First-principles data

BaSi6ON8 (space group Imm2)
functional: r2SCAN with the gap of HSE06, with independent particles
film's extinction coefficient k at 193 nm: 0.31
film's refractive index n at 193 nm: 2.55

HfNb2C3 (space group P-3m1)
functional: PBEsol with the coupling to phonons
Sommerfeld coefficient γ: 6.22 mJ/(mol K²)